At the r²SCAN level, In7RuSb8 [Fmm2, orthorhombic] (near configuration) shows a computed highest occupied to lowest unoccupied eigenvalue gap of 0.171 eV.
According to PBEsol, NbPtAu [Cmcm, orthorhombic] has a cell volume per atom of 16.1 Å³ per atom.
At the r²SCAN level, N(i)^× in NbCuAl2 [P4/mmm, tetragonal] (supercell of 32 atoms) shows a maximum host-atom displacement Δr_max of 0.115 Å.
According to r2SCAN+rVV10, W2Sn2TeS7 [P1, triclinic] has a computed band-gap energy of 0.00 eV.
At the HSE06 level, the CaPtH4(100) surface [Immm, orthorhombic] (9.6 Å slab) shows a film thickness (nucleus to nucleus) of 8.166 Å and a min. internuclear distance of 1.634 Å.
According to r²SCAN, Mg2InBi [Pmmn, orthorhombic] has a cell volume per atom of 25.1 Å³ per atom.
According to rev-vdW-DF2, P substituting for Se (site 3 of 3) in TiMo3S5Se3 [P3m1] (1 in 9) has a near-Fermi-level density of states (DOS, window half-width ≈ 0.4 eV) of 0.296 states/eV per atom.
According to r²SCAN, Ti3Nb3Pt2 [R32, rhombohedral] has a near-Fermi-level density of states (DOS, window half-width ≈ 0.4 eV) of 0.683 states/eV per atom.
At the r²SCAN level, the ordered Cs0.4Li0.6At(010) surface [C2/m, monoclinic] (4.8 Å slab) shows a VBM depth below vacuum of 6.09 eV.
According to MVS, Hf2NbAg [P4/mmm, tetragonal] has a near-Fermi-level density of states (DOS, window half-width ≈ 0.4 eV) of 0.962 states/eV per atom.
According to r²SCAN, Mo(Ir)^× in MoIrSi [Pnma, orthorhombic] (supercell of 24 atoms) has a near-Fermi-level density of states (DOS, window half-width ≈ 0.4 eV) of 0.617 states/eV per atom.
According to rigid-ion Morse (force field), the (11-20) surface of Cu2FeAlO4 [P-3m1] (4.2 Å film) has a γ_surf of 1.76 J/m².
According to HSE06, Nb2RuAl3 [P63/mmc, hexagonal] has an incompressibility of 182 GPa.
As measured, undoped CaF2 (Fm-3m) has a band gap of 12.1 eV (bulk). According to r²SCAN, Er(Ca) in CaF2 [Fm-3m, cubic] (substitution level 1/8) (remark: doubtful) has a computed largest energy gap near the Fermi level of 1.129 eV.
Experiment gives Ge (Fd-3m) a longitudinal speed of sound of 5.41 km/s, a transverse speed of sound of 3.1 km/s (293 K) and a Debye temperature of 370 K (diamond structure, approximate value). At the PET-OMAD-S (machine-learned potential) level, diamond-cubic Ge [Fd-3m] shows a v_L (polycrystal) of 4.681 km/s, a polycrystalline shear wave velocity of 2.731 km/s and an elastic Debye temperature θ_D of 318.0 K.
At the HSE06 level, CrCu8 [I4/mmm, tetragonal] shows a total magnetic moment per atom of 0.49 Bohr magnetons per atom.